DFT results

TiZrN2 (space group P4/mmm, No. 123) by r²SCAN -> ΔEf -1.91 eV atom⁻¹
In4Fe2Pr5 (space group Pbam, No. 55) by GGA-PBE -> cell parameter a 8.193 angstrom, cell length b 18.69 angstrom, c lattice constant 3.798 angstrom
Ge5Si7 (space group Cm, No. 8) by GGA-PBEsol -> computed band-gap energy 0.44 eV
ZrY2SiO7 (space group Cm, No. 8) by GGA-PBE (remark: doubtful) -> reciprocal of the direction-averaged inverse hole effective mass 5.158 m₀
Al2TaTi5C4 (space group P3m1, No. 156), (0001) biaxial strain, ε = +2.4% by PET-OMat-S (machine-learned potential) -> volume 13.3 Å^3/atom
Ge4SSe2Te (space group Pm, No. 6), (001) biaxial strain, ε = +2.25% by HSE -> computed direct gap Eg,dir 1.283 eV
BSbO4 (space group I-4, No. 82) by DFT-LDA -> volume 12.6 Å^3/atom
PtAg2Au3 (space group P4mm), on the lattice of PtAg2Cu3 by DFT-LDA -> nearest-neighbor distance averaged over all atoms 2.597 angstrom, avg. 1NN shell distance (Au site) 2.716 angstrom